Simulation summary

With r²SCAN+rVV10, we obtain for Ni2Pd4AgAu3 (C2/m) a shear modulus G of 47 GPa and a Young modulus of 130 GPa.

With r2SCAN, we obtain for Fe5Pd3 (C2/m) a formation energy from the elements of -0.1 eV/atom.

With r²SCAN+rVV10, we obtain for Pt4Br7F9 (010) (P2) (remark: from the mean of two unlike faces) an E_vac − E_CBM (semilocal DFT) of 6.68 eV and a semilocal ionisation potential IP = E_vac − EV of 7.91 eV.

With r2SCAN, we obtain for TaW2Si (P4/nmm) a volume per atom of 16 Å³/atom.

With a learned potential, on a structure that the potential relaxed and DFT didn't, we obtain for CsPdPt (R-3m) a MLIP-relaxed volume (no DFT relaxation) of 30.06 Å³/atom, a MLFF formation energy E_form of the MLFF-optimised structure without DFT re-optimisation of 0.343 eV/atom and a MLIP energy above competing phases (MLIP-relaxed structure, no DFT relaxation) of 386 meV per atom.

Calculations on In31MoO32 (P4mm) with r²SCANh yield a calculated Eg of 1.1 eV.

Calculations on GaCr3Te8 (R-3m) with r²SCAN+rVV10 yield a volume per atom of 28 Å³/atom.

Calculations on SnGe4Si3 (210) (P-43m) with r2SCAN yield a surface energy per unit area of 1.1 J/m².

With HSE06, we obtain for LiSrCaAlSbSe2 (R-3m) a calculated Eg of 1.4 eV.

Calculations on Ni7Zn4Te2 (P4mm) with r²SCAN, with faces that a learned potential relaxed and DFT didn't yield an E_form of a 5 nm particle from MLFF-relaxed slabs not re-relaxed in DFT of -0.053 eV/atom.

With r2SCAN, we obtain for TiNb8C6As4 (P2/m) a formation energy from the elements of -0.6 eV/atom.

Calculations on Ca3TeSeS (P63mc) with HSE06 yield a calculated minimum direct band gap of 3.05 eV and a calculated energy gap including spin-orbit interaction of 1.87 eV.

Calculations on HgZnBiI (Pmma) with HSE06+D3 yield a calculated Eg of 0.6 eV.

Calculations on YSi3 (R-3m) with r²SCAN+rVV10 yield a ρ of 3.61 g cm⁻³, an E_coh per atom of 5.06 eV/atom and a density of states at the Fermi energy of 0.263 per eV per atom.

With r2SCAN, we obtain for CaCu5-type LaCu5 a bulk elastic modulus of 108 GPa.

With r2SCAN, we obtain for the (111) surface of CaCu6O8 (Fm-3m) a *H2O adsorption energy ΔE from r2SCAN of -0.58 eV.